PBE predicts that a sheet of SnZnBr₆ has a VBM depth below vacuum of 7.05 eV.
PET-OMAD-S (machine-learned potential) gives the (010) surface of In3Al2GaP3As3 [Cm] (12.3 Å film) a surface energy σ of 0.73 J/m^2.
PET-OMat-S (machine-learned potential) predicts that the (110) surface of MoRu2Al [Fm-3m] (6.4 Å film) has a surface energy σ of 2.21 J/m^2.
PBEsol predicts that spinel cadmium gallium oxide [#227] has an a of 8.637 angstrom, a mass per unit volume of 6.513 g/cm^3, an average distance from each atom to its closest neighbor of 2.034 angstrom and a mean separation ⟨d⟩ between cadmium and its 4 closest neighbors of 2.139 angstrom. In the lab, it shows a = 8.59 Å (spinel) and a density of 6.62 g/cm³ (spinel, X-ray density).
PBEsol gives HgZnHf₂O₆ [#146] an enthalpy of formation of -2.46 eV atom⁻¹.
PBEsol gives SnSiO4 [P-421m] an a of 4.471 angstrom and a c lattice constant of 5.938 angstrom.
vdW-DF predicts that the (112̄0) AlB2-type hafnium diboride surface (slab thickness = 9.4 Å) (remark: doubtful: it includes the strain energy of another functional's geometry) has a surface energy σ of 3.45 J/m^2.
vdW-DF-cx predicts that PbCl2-type ThS2 [Pnma] has a calculated largest gap near EF of 1.010 eV and a calculated energy gap between occupied and unoccupied states of 1.010 eV.
PBE predicts that a (001) film of LuN (lutetium(III) nitride) (ca. 10 Å thick, outermost lutetium exchanged for lanthanum) has an average distance from each atom to its closest neighbor of 2.330 angstrom, a thickness between the outermost atoms of 7.623 angstrom and a nearest-neighbor distance between a substituted site and the rest of the film of 2.403 angstrom.
r²SCAN+rVV10 predicts that the neutral Li interstitial in HfNCl (hafnium chloronitride) [#166] ((0001) biaxial strain ε = +1.6% (indexed on the ordered crystal's axes), 24 atoms per cell, elemental reference states) (remark: doubtful: it includes the strain energy of another functional's geometry) has a formation energy E_f of -0.79 eV.
MACE-MPA-0 (machine-learned potential) predicts that the neutral H interstitial in MoWS₂Te₂ [#187] (supercell size: 24 atoms, reference: pure elements) (remark: doubtful: it includes the strain energy of another functional's geometry) has a formation energy E_f of 0.30 eV.
LDA predicts that Al₈YK [#12] (remark: without LO-TO splitting) has a highest phonon wavenumber at q = 0 (without LO–TO splitting) of 407 cm-1.